First-principles data

Calculations on CsNaO (P2$_1$/c) with r2SCAN+rVV10 yield a formation energy from the elements of -1.26 eV per atom.

Calculations on RaSeO$_4$ (I4$_1$/a) with GGA-PBEsol yield a formation energy from the elements of -1.71 eV per atom.

With r2SCAN meta-GGA, we obtain for NaTaB2O6 (Pna21) a formation energy from the elements of -2.71 eV per atom.

Calculations on WB2O6 (Cm) with r2SCAN+rVV10 yield a formation energy from the elements of -2.40 eV per atom.

With r2SCAN meta-GGA, we obtain for Sr$_2$IrAl (Amm2) a formation energy from the elements of -0.37 eV per atom.

With r2SCAN+rVV10, we obtain for Na$_2$ZnGeSe$_4$ (I$\bar{4}$) a formation energy from the elements of -0.85 eV per atom.

Calculations on Ba$_2$N$_2$Cl (C2/c) with r2SCAN+rVV10 yield a formation energy from the elements of -1.52 eV per atom.

With r2SCAN meta-GGA, we obtain for MnCr2Se4 (C2/m) a formation energy from the elements of -0.86 eV per atom.

Calculations on LuOI (P4/nmm) with HSE06+D3 yield a formation energy from the elements of -2.87 eV per atom.

Calculations on PbZrS$_3$ (Pnma) with r2SCAN meta-GGA yield a formation energy from the elements of -1.36 eV per atom.

Calculations on La$_2$BiO$_4$Cl (P4mm) with r2SCAN meta-GGA yield a formation energy from the elements of -2.90 eV per atom.

With r2SCAN meta-GGA, we obtain for Na$_8$Ir(HF$_2$)F$_{10}$ (C2/m) a formation energy from the elements of -2.54 eV per atom.